## HfRuIr2Ga2 (space group P-3m1)
r²SCAN+rVV10, with independent particles results
imaginary refractive index k of the film at 193 nm: 2.50
Re(ñ) of the film at 193 nm: 2.22
layer thickness d (OD = 3, λ = 193 nm): 41 nm

## corundum-type In2S3
Boltzmann equation in r²SCAN results
proportion of κ_L due to wave-like phonon tunnelling at 300 K (Boltzmann equation, r2SCAN): 6.08 %
lattice thermal conductivity anisotropy ratio κ_max/κ_min at 300 K (BTE, r2SCAN): 1.27
lowest directional κ_L at 300 K (r2SCAN, phonon BTE): 3.50 W/mK
mean phonon Γ/ω at 300 K (r2SCAN BTE): 2.98 %
lattice thermal conductivity (κ_xx + κ_yy + κ_zz)/3 at 300 K (r2SCAN, BTE): 3.82 W/mK

## FeTe2 (space group Pa-3), (211) surface
r²SCAN results
workfunction: 4.96 eV

## Zr2CoNiGeSb (space group P21/m)
r²SCAN results
computed band gap: 0.00 eV

## C12P2Y3 (space group R-3m)
r²SCAN+rVV10 results
theoretical density: 3.67 g/cm³
energy above the convex hull of competing phases: 35 meV atom⁻¹
cohesive energy: 7.12 eV/atom
total DOS at the Fermi energy: 0.17 per eV per atom

## BaLi4Se3 (space group R-3m)
r²SCAN+rVV10 results
shear modulus G: 26 GPa
elastic modulus (E): 62 GPa

## Fe3Mn2Ni3 (space group R3m)
r²SCAN results
bulk modulus B_0: 159 GPa

## Re3Se8TlW3 (space group R3), temperature: 900, bands: hse06, carriers: electrons, doping: 19
r²SCAN's bands fitted to HSE06's (with spin-orbit coupling) results
energy gap E_g of the band structure used, at the HSE06+SOC level: 1.27 eV